Simulation summary

formula	symmetry	theory	result
triclinic C18H16N2O6	P-1	r²SCAN + spin-orbit coupling	spin splitting ΔE_VB 0.00 meV; valence-band spin-splitting constant 0.00 eV Å; magnitude of the conduction-band spin splitting 0.00 meV; SOC-induced spin-splitting parameter α (conduction band) 0.00 eV Å
rhombohedral NaCd2Zn2As3	R-3m	r²SCAN + spin-orbit coupling	spin splitting ΔE_VB 0.00 meV; valence-band spin-splitting constant 0.00 eV Å; magnitude of the conduction-band spin splitting 0.00 meV; SOC-induced spin-splitting parameter α (conduction band) 0.00 eV Å
rhombohedral RbSr2IO6	R-3	r²SCAN + spin-orbit coupling	spin splitting ΔE_VB 0.00 meV; valence-band spin-splitting constant 0.00 eV Å; magnitude of the conduction-band spin splitting 0.00 meV; SOC-induced spin-splitting parameter α (conduction band) 0.00 eV Å
cubic Rb6MgF8	Fm-3m	r²SCAN + spin-orbit coupling	spin splitting ΔE_VB 0.00 meV; valence-band spin-splitting constant 0.00 eV Å; magnitude of the conduction-band spin splitting 0.00 meV; SOC-induced spin-splitting parameter α (conduction band) 0.00 eV Å
beta-BIBO	P2_1/c	r²SCAN + spin-orbit coupling	spin splitting ΔE_VB 0.00 meV; valence-band spin-splitting constant 0.00 eV Å; magnitude of the conduction-band spin splitting 0.00 meV; SOC-induced spin-splitting parameter α (conduction band) 0.00 eV Å
ZnAu2F12	C2/c	r²SCAN + spin-orbit coupling	spin splitting ΔE_VB 0.00 meV; valence-band spin-splitting constant 0.00 eV Å; magnitude of the conduction-band spin splitting 0.00 meV; SOC-induced spin-splitting parameter α (conduction band) 0.00 eV Å
monoclinic NaTlAgCl3	P2_1/m	r²SCAN + spin-orbit coupling	spin splitting ΔE_VB 0.00 meV; valence-band spin-splitting constant 0.00 eV Å; magnitude of the conduction-band spin splitting 0.00 meV; SOC-induced spin-splitting parameter α (conduction band) 0.00 eV Å
C22H32Na2O16	P-1	r²SCAN + spin-orbit coupling	spin splitting ΔE_VB 0.00 meV; valence-band spin-splitting constant 0.00 eV Å; magnitude of the conduction-band spin splitting 0.00 meV; SOC-induced spin-splitting parameter α (conduction band) 0.00 eV Å
CsNaTl2Br8	I-4	r²SCAN + spin-orbit coupling	spin splitting ΔE_VB 0.00 meV; magnitude of the conduction-band spin splitting 0.00 meV
AlTeI	C2/m	r²SCAN + spin-orbit coupling	spin splitting ΔE_VB 0.00 meV; valence-band spin-splitting constant 0.00 eV Å; magnitude of the conduction-band spin splitting 0.00 meV; SOC-induced spin-splitting parameter α (conduction band) 0.00 eV Å
triclinic C10H8ClNO	P-1	r²SCAN + spin-orbit coupling	spin splitting ΔE_VB 0.00 meV; valence-band spin-splitting constant 0.00 eV Å; magnitude of the conduction-band spin splitting 0.00 meV; SOC-induced spin-splitting parameter α (conduction band) 0.00 eV Å
BaHfOS2	P4/mmm	r²SCAN + spin-orbit coupling	spin splitting ΔE_VB 0.00 meV; valence-band spin-splitting constant 0.00 eV Å; magnitude of the conduction-band spin splitting 0.00 meV; SOC-induced spin-splitting parameter α (conduction band) 0.00 eV Å
Fr2SiB4O9	C2	r²SCAN + spin-orbit coupling	spin splitting ΔE_VB 27 meV; magnitude of the conduction-band spin splitting 0.00 meV
K2SnP2	Ibam	r²SCAN + spin-orbit coupling	spin splitting ΔE_VB 0.00 meV; valence-band spin-splitting constant 0.00 eV Å; magnitude of the conduction-band spin splitting 0.00 meV; SOC-induced spin-splitting parameter α (conduction band) 0.00 eV Å
monoclinic Bi2Ge3S6	C2/m	r²SCAN + spin-orbit coupling	spin splitting ΔE_VB 0.00 meV; valence-band spin-splitting constant 0.00 eV Å; magnitude of the conduction-band spin splitting 0.00 meV; SOC-induced spin-splitting parameter α (conduction band) 0.00 eV Å
KNb13O33	C2/m	r²SCAN + spin-orbit coupling	spin splitting ΔE_VB 0.00 meV; valence-band spin-splitting constant 0.00 eV Å; magnitude of the conduction-band spin splitting 0.00 meV; SOC-induced spin-splitting parameter α (conduction band) 0.00 eV Å
triclinic C16H13Cl	P-1	r²SCAN + spin-orbit coupling	spin splitting ΔE_VB 0.00 meV; valence-band spin-splitting constant 0.00 eV Å; magnitude of the conduction-band spin splitting 0.00 meV; SOC-induced spin-splitting parameter α (conduction band) 0.00 eV Å
rhombohedral RaCa6O(PO4)4	R-3m	r²SCAN + spin-orbit coupling	spin splitting ΔE_VB 0.00 meV; valence-band spin-splitting constant 0.00 eV Å; magnitude of the conduction-band spin splitting 0.00 meV; SOC-induced spin-splitting parameter α (conduction band) 0.00 eV Å
rhombohedral Ca2BiSbO6	R-3	r²SCAN + spin-orbit coupling	spin splitting ΔE_VB 0.00 meV; valence-band spin-splitting constant 0.00 eV Å; magnitude of the conduction-band spin splitting 0.00 meV; SOC-induced spin-splitting parameter α (conduction band) 0.00 eV Å
monoclinic C11H21N2O5P	P2_1	r²SCAN + spin-orbit coupling	spin splitting ΔE_VB 0.00 meV; magnitude of the conduction-band spin splitting 0.00 meV
monoclinic InGa2Te3	C2/m	r²SCAN + spin-orbit coupling	spin splitting ΔE_VB 0.00 meV; valence-band spin-splitting constant 0.00 eV Å; magnitude of the conduction-band spin splitting 0.00 meV; SOC-induced spin-splitting parameter α (conduction band) 0.00 eV Å
orthorhombic K2NaAlP2	Ibam	r²SCAN + spin-orbit coupling	spin splitting ΔE_VB 0.00 meV; valence-band spin-splitting constant 0.00 eV Å; magnitude of the conduction-band spin splitting 0.00 meV; SOC-induced spin-splitting parameter α (conduction band) 0.00 eV Å
tetragonal Fr4PtS	P4/mmm	r²SCAN + spin-orbit coupling	spin splitting ΔE_VB 0.00 meV; valence-band spin-splitting constant 0.00 eV Å; magnitude of the conduction-band spin splitting 0.00 meV; SOC-induced spin-splitting parameter α (conduction band) 0.00 eV Å
orthorhombic indium oxide chloride (InOCl)	Pmmn	r²SCAN + spin-orbit coupling	spin splitting ΔE_VB 0.00 meV; valence-band spin-splitting constant 0.00 eV Å; magnitude of the conduction-band spin splitting 0.00 meV; SOC-induced spin-splitting parameter α (conduction band) 0.00 eV Å
Rb2Ti4O9	C2/m	r²SCAN + spin-orbit coupling	spin splitting ΔE_VB 0.00 meV; valence-band spin-splitting constant 0.00 eV Å; magnitude of the conduction-band spin splitting 0.00 meV; SOC-induced spin-splitting parameter α (conduction band) 0.00 eV Å
KNaP3	Fmmm	r²SCAN + spin-orbit coupling	spin splitting ΔE_VB 0.00 meV; valence-band spin-splitting constant 0.00 eV Å; magnitude of the conduction-band spin splitting 0.00 meV; SOC-induced spin-splitting parameter α (conduction band) 0.00 eV Å
trigonal CdZnSeS	P3m1	r²SCAN + spin-orbit coupling	spin splitting ΔE_VB 0.00 meV; magnitude of the conduction-band spin splitting 0.00 meV
tavorite-type LiMg(SO4)F	-	r²SCAN + spin-orbit coupling	spin splitting ΔE_VB 0.00 meV; valence-band spin-splitting constant 0.00 eV Å; magnitude of the conduction-band spin splitting 0.00 meV; SOC-induced spin-splitting parameter α (conduction band) 0.00 eV Å
GaSeCl	Pnnm	r²SCAN + spin-orbit coupling	spin splitting ΔE_VB 0.00 meV; valence-band spin-splitting constant 0.00 eV Å; magnitude of the conduction-band spin splitting 0.00 meV; SOC-induced spin-splitting parameter α (conduction band) 0.00 eV Å
Li3ScIn2O6	C2/m	r²SCAN + spin-orbit coupling	spin splitting ΔE_VB 0.00 meV; valence-band spin-splitting constant 0.00 eV Å; magnitude of the conduction-band spin splitting 0.00 meV; SOC-induced spin-splitting parameter α (conduction band) 0.00 eV Å
K3ScTe3	C2/m	r²SCAN + spin-orbit coupling	spin splitting ΔE_VB 0.00 meV; valence-band spin-splitting constant 0.00 eV Å; magnitude of the conduction-band spin splitting 0.00 meV; SOC-induced spin-splitting parameter α (conduction band) 0.00 eV Å
triclinic C13H9F2NO	P-1	r²SCAN + spin-orbit coupling	spin splitting ΔE_VB 0.00 meV; valence-band spin-splitting constant 0.00 eV Å; magnitude of the conduction-band spin splitting 0.00 meV; SOC-induced spin-splitting parameter α (conduction band) 0.00 eV Å